Computed values

- TiW3N4 (Imm2): SevenNet-0 (machine-learned potential) E_form -0.6 eV atom⁻¹
- A15 Mo3Ge (Pm-3n), Hf substituting for Mo, 1 in 24: PET-OMat-S (machine-learned potential) energy of substitution -0.2 eV
- Sc4Ga2O (100) (I4/mmm), film 10.4 angstroms in thickness: SevenNet-l3i5 (machine-learned potential) surface energy γ 1.0 J m⁻²
- LaAlWO6 (11-20) (P312), film 5.1 angstroms in thickness: HSE06 hybrid DFT surface energy γ 0.9 J m⁻²
- GeCu2O4 (C2/c), zinc atom occupying a germanium lattice site, sublattice concentration 1/4: MS2 (remark: doubtful: it includes the strain energy of another functional's geometry) energy of substitution 2.9 eV
- TaMnCo2 (110) (Fm-3m), film 6.2 angstroms in thickness: r2SCAN meta-GGA theoretical electronic band gap 0.0 eV
- HfCrN (100) (P4/nmm), film 7.7 angstroms in thickness: GGA-PBEsol (remark: doubtful) density of states within about 0.2 eV of the Fermi energy 0.471 states/eV per atom, spin polarisation in the vicinity of the Fermi level -6.79 %, maximum local spin moment 1.657 Bohr magnetons
- AgZnGaS3 (Cm), (010) surface, 7.6 Å film: r2SCAN meta-GGA ionization potential 6.2 eV
- PtPd4Cu3 (Pmma), neutral Pd-on-Pt antisite, 32-atom cell, from the pure elements: r2SCAN+SOC (remark: doubtful: it includes the strain energy of another functional's geometry) formation energy E_f 0.1 eV
- Cd5ZnSe5Te (P3), chlorine atom occupying a selenium lattice site (site 2 of 3), sublattice concentration 1/15: r2SCAN+D3(BJ)-ATM theoretical maximum bandgap in the neighbourhood of the Fermi energy 1.127 eV, theoretical energy gap between occupied and unoccupied states 0.000 eV
- Sr2CaSnTe4 (P2/m), neutral calcium vacancy, supercell size: 32 atoms: HSE06 hybrid DFT theoretical maximum bandgap in the neighbourhood of the Fermi energy 2.165 eV, theoretical energy gap between occupied and unoccupied states 0.000 eV
- Au6Ag2Zn3 (C2/m), (100) surface, 13.9 Å film: HISS density of states within about 0.2 eV of the Fermi energy 0.259 states/eV per atom
- CoPt3Se8 (R-3m), sheet, 2 layers: rVV10 electron work function 5.6 eV
- BaPtGa (100) (P4/nmm), film 11.6 angstroms in thickness: rev-vdW-DF2 electron work function 3.0 eV
- LaPt4CuGa2 (11-20) (R-3m), film 10.6 angstroms in thickness: BEEF-vdW density of states within about 0.2 eV of the Fermi energy 0.438 states/eV per atom
- TiS (P-6m2): HSE12s density of states within about 0.4 eV of the Fermi energy 0.133 states/eV per atom
- TiFe7 (Im-3m), neutral iron vacancy (next to 6 Fe and 2 Ti), supercell size: 32 atoms: mBEEF (remark: doubtful) density of states within about 0.4 eV of the Fermi energy 0.761 states/eV per atom, spin polarisation in the vicinity of the Fermi level -48.45 %, M_tot per cell 60.69 Bohr magnetons, maximum local spin moment 2.744 Bohr magnetons
- MgTi2Mo, (110) film, about 9 Å thick (on the ordered crystal's own axes), with Ag for the outermost Mg: MGGAC density of states within about 0.2 eV of the Fermi energy 1.023 states/eV per atom
- Nb5Te4 (I4/m), magnesium atom occupying a niobium lattice site (7-fold site), sublattice concentration 1/15: r2SCAN meta-GGA density of states within about 0.4 eV of the Fermi energy 0.421 states/eV per atom
- ordered LaAs0.5Sb0.5 (R-3m), phosphorus atom occupying an arsenic lattice site, sublattice concentration 1/7: HSE06 hybrid DFT (remark: doubtful: the average over energy may be far from the value at the Fermi level itself, and can even change the other way) density of states within about 0.4 eV of the Fermi energy 0.087 states/eV per atom
- NaLiBe2P2 (11-20) (P-3m1), film 9.1 angstroms in thickness: HSEsol E_vac − E_CBM 3.0 eV
- kotulskite (PdTe) (P63/mmc), germanium atom occupying a tellurium lattice site, sublattice concentration 1/16: HSE06 hybrid DFT density of states within about 0.4 eV of the Fermi energy 0.412 states/eV per atom
- CrPd4Au4 (I4/mmm), neutral chromium-on-palladium antisite, supercell size: 27 atoms: r2SCAN meta-GGA (remark: not the ground state) density of states within about 0.4 eV of the Fermi energy 0.666 states/eV per atom, spin polarisation in the vicinity of the Fermi level 43.59 %, M_tot per cell 15.99 Bohr magnetons, maximum local spin moment 3.712 Bohr magnetons
- MgSeO3 (Pnma), (100) surface, 5.9 Å film: HSE06 hybrid DFT surface energy γ 0.5 J m⁻²